{"formula": "Ta2Se", "sg": "#129", "xc": "rMS-RPBEl", "electronic density of states near the Fermi level (within about 0.2 eV) [states/eV per atom]": 0.635}
{"formula": "SrMg2Zn2In2(11-20) slab", "sg": "#166", "case": "11.5 Å film", "xc": "GAM", "remark": "doubtful", "electronic density of states near the Fermi level (within about 0.2 eV) [states/eV per atom]": 0.439}
{"formula": "ZrGa2Al3(001) slab", "sg": "#15", "case": "3.9 Å film", "xc": "r2SCAN+SOC", "electronic density of states near the Fermi level (within about 0.2 eV) [states/eV per atom]": 0.404}
{"formula": "BaZn2InSn", "case": "(100) film, about 9 Å thick (on the ordered crystal's own axes), with Ga for the outermost In", "xc": "HSE", "electronic density of states near the Fermi level (within about 0.2 eV) [states/eV per atom]": 0.293}
{"formula": "Au2Zn2In", "sg": "#139", "xc": "r2SCAN+D3(BJ)+SOC", "electronic density of states near the Fermi level (within about 0.2 eV) [states/eV per atom]": 0.320}
{"formula": "KCoCl3", "case": "(10-10)-oriented film, about 12 Å thick (on the ordered crystal's own axes), with Na for the outermost K", "xc": "SOGGA", "electronic density of states near the Fermi level (within about 0.2 eV) [states/eV per atom]": 0.802, "spin polarization around the Fermi energy [%]": -95.40, "highest spin magnetic moment among all atomic sites [μ_B]": 2.429}
{"formula": "Ti4Co3(0001) slab", "sg": "#176", "case": "10.5 Å film", "xc": "MS-B86bl", "electronic density of states near the Fermi level (within about 0.2 eV) [states/eV per atom]": 0.943}
{"formula": "MnFe3Co(110) slab", "sg": "#44", "case": "4.0 Å film", "xc": "mBEEF", "electronic density of states near the Fermi level (within about 0.2 eV) [states/eV per atom]": 0.976, "spin polarization around the Fermi energy [%]": -67.58, "highest spin magnetic moment among all atomic sites [μ_B]": 3.584}
{"formula": "Y5AsSb4", "sg": "#139", "xc": "HSE", "electronic density of states near the Fermi level (within about 0.2 eV) [states/eV per atom]": 0.073}
{"formula": "Hf2Co2In", "sg": "#127", "xc": "HSEsol", "electronic density of states near the Fermi level (within about 0.2 eV) [states/eV per atom]": 0.415}
{"formula": "RhPt5", "sg": "Cmmm", "case": "(100) surface, 5.8 Å film", "xc": "r²SCAN", "remark": "doubtful", "electronic density of states near the Fermi level (within about 0.2 eV) [states/eV per atom]": 1.754}
{"formula": "NbWMo(100) slab", "sg": "#12", "case": "7.8 Å film", "xc": "GGA-PBEsol", "electronic density of states near the Fermi level (within about 0.2 eV) [states/eV per atom]": 0.932}